Computed values

r²SCAN run on Pd2PtZn in P4/mmm finished: interband ε2 (0.5 eV) = 54, interband ε2 (0.75 eV) = 44, interband ε2 (1 eV) = 34, interband ε2 (1.25 eV) = 27, interband ε2 (1.5 eV) = 23, interband ε2 (2 eV) = 16
r²SCAN run on Mn2Tm in P6_3/mmc finished: interband ε2 (3 eV) = 11, interband ε2 (5 eV) = 6.1
r²SCAN run on AgBiS4Sn2 in P2/m finished: interband ε2 (0.5 eV) = 5.5, interband ε2 (0.75 eV) = 9.8, interband ε2 (1 eV) = 14, interband ε2 (1.25 eV) = 21, interband ε2 (1.5 eV) = 23, interband ε2 (2 eV) = 26
r²SCAN run on Ru2TaGe in I4/mmm finished: interband ε2 (0.5 eV) = 17, interband ε2 (0.75 eV) = 14, interband ε2 (1 eV) = 13, interband ε2 (1.25 eV) = 8.9, interband ε2 (1.5 eV) = 6.6, interband ε2 (2 eV) = 12
r²SCAN run on Al2PdPt2ZnZr3 in Amm2 finished: interband ε2 (0.5 eV) = 23, interband ε2 (0.75 eV) = 32, interband ε2 (1 eV) = 28, interband ε2 (1.25 eV) = 24, interband ε2 (1.5 eV) = 25, interband ε2 (2 eV) = 30
r²SCAN run on Ba2CuRhZn6 in Fm-3m finished: interband ε2 (3 eV) = 11, interband ε2 (5 eV) = 6.2
r²SCAN run on NPdTiZr2 in P4/mmm finished: interband ε2 (3 eV) = 10, interband ε2 (5 eV) = 8.3
r²SCAN run on InMg2Pt2 in Immm finished: interband ε2 (3 eV) = 13, interband ε2 (5 eV) = 6.3
r2SCAN+rVV10 run on Bi2In6Sn in C2/m finished: interband ε2 (0.5 eV) = 162, interband ε2 (0.75 eV) = 92, interband ε2 (1 eV) = 68, interband ε2 (1.25 eV) = 57, interband ε2 (1.5 eV) = 50, interband ε2 (2 eV) = 24
r²SCAN run on AlGa7La2 in P-4m2 finished: interband ε2 (3 eV) = 19, interband ε2 (5 eV) = 6.0
r²SCAN run on PtS2Sc6Se3 in C2/m finished: interband ε2 (0.5 eV) = 60, interband ε2 (0.75 eV) = 34, interband ε2 (1 eV) = 27, interband ε2 (1.25 eV) = 17, interband ε2 (1.5 eV) = 10, interband ε2 (2 eV) = 7.6
r²SCAN run on HfInNTi in P-3m1 finished: interband ε2 (0.5 eV) = 38, interband ε2 (0.75 eV) = 36, interband ε2 (1 eV) = 27, interband ε2 (1.25 eV) = 27, interband ε2 (1.5 eV) = 26, interband ε2 (2 eV) = 24
r²SCAN run on B2CCeIr2 in I4/mmm finished: interband ε2 (0.5 eV) = 66, interband ε2 (0.75 eV) = 44, interband ε2 (1 eV) = 36, interband ε2 (1.25 eV) = 34, interband ε2 (1.5 eV) = 31, interband ε2 (2 eV) = 22
r²SCAN run on Ga2LaRh2 in I4/mmm finished: interband ε2 (0.5 eV) = 42, interband ε2 (0.75 eV) = 29, interband ε2 (1 eV) = 23, interband ε2 (1.25 eV) = 24, interband ε2 (1.5 eV) = 23, interband ε2 (2 eV) = 21
r²SCAN run on CPbSc3 in Pm-3m finished: interband ε2 (0.5 eV) = 0.00, interband ε2 (0.75 eV) = 0.66, interband ε2 (1 eV) = 6.5, interband ε2 (1.25 eV) = 15, interband ε2 (1.5 eV) = 21, interband ε2 (2 eV) = 19
r²SCAN run on La3RuAl3Si2 in P-62m finished: interband ε2 (0.5 eV) = 27, interband ε2 (0.75 eV) = 16, interband ε2 (1 eV) = 14, interband ε2 (1.25 eV) = 22, interband ε2 (1.5 eV) = 17, interband ε2 (2 eV) = 21
r²SCAN run on SrAu2Zn2In in P-3m1 finished: interband ε2 (0.5 eV) = 42, interband ε2 (0.75 eV) = 26, interband ε2 (1 eV) = 19, interband ε2 (1.25 eV) = 16, interband ε2 (1.5 eV) = 17, interband ε2 (2 eV) = 19
r²SCAN run on Nb4Ti4Zn in I4/mmm finished: interband ε2 (0.5 eV) = 104, interband ε2 (0.75 eV) = 75, interband ε2 (1 eV) = 52, interband ε2 (1.25 eV) = 40, interband ε2 (1.5 eV) = 36, interband ε2 (2 eV) = 25
r²SCAN run on BaPd3Pt2 in P6/mmm finished: interband ε2 (0.5 eV) = 56, interband ε2 (0.75 eV) = 43, interband ε2 (1 eV) = 35, interband ε2 (1.25 eV) = 31, interband ε2 (1.5 eV) = 27, interband ε2 (2 eV) = 19
r²SCAN run on CaCu6In6 in Immm finished: interband ε2 (0.5 eV) = 83, interband ε2 (0.75 eV) = 62, interband ε2 (1 eV) = 49, interband ε2 (1.25 eV) = 33, interband ε2 (1.5 eV) = 31, interband ε2 (2 eV) = 27
r²SCAN run on Al3Ta2 in Fdd2 finished: interband ε2 (0.5 eV) = 61, interband ε2 (0.75 eV) = 40, interband ε2 (1 eV) = 29, interband ε2 (1.25 eV) = 23, interband ε2 (1.5 eV) = 20, interband ε2 (2 eV) = 18
r²SCAN run on La6CoRu2Au in R3 finished: interband ε2 (3 eV) = 14, interband ε2 (5 eV) = 5.7
r²SCAN run on Ca2Pd3Si4Zn in P-4m2 finished: interband ε2 (3 eV) = 6.2, interband ε2 (5 eV) = 6.8
r2SCAN+rVV10 run on ScBi2 in I4/mmm finished: interband ε2 (3 eV) = 11, interband ε2 (5 eV) = 7.5